Calculated properties

Q: What does r2SCAN give for Mg₂GaGe [C2, no. 5]?
A: The computed VBM–CBM gap is 0.00 eV.

Task: estimate the HSE06 result for Mg3HgZn4S8 [P3m1] (remark: doubtful: it includes the strain energy of another functional's geometry).
Answer: enthalpy of formation -1.09 eV atom⁻¹